Crystal & System & Theory & Remark & Direct non-radiative multiphonon capture cross-section for electrons at 300 K, defect initially in charge state 0 [cm²] & Direct non-radiative multiphonon capture cross-section for electrons at 150 K, defect initially in charge state 0 [cm²] & Direct non-radiative multiphonon capture cross-section for electrons at 450 K, defect initially in charge state 0 [cm²] & C$_{n}$ (300 K, direct multiphonon capture, defect charge q = 0 before capture) [cm³/s] & Activation energy of the electron capture cross-section near 300 K, charge state 0 [eV] \\
\hline
m-HfO$_{2}$ & interstitial gold (Au$_{\mathrm{i}}$), μ$_{tot}$(q = 0) = 1 μB, μ$_{tot}$(q = -1) = 0 μB & HSE06 + one-dimensional multiphonon theory & one charge is never the lowest (negative U); one vibration describes it poorly; depends on where the coupling is taken; such values missed their lab check badly, and real capture can be far faster & 4.1e-17 & 2.9e-17 & 8.4e-17 & 3.9e-10 & 0.03 \\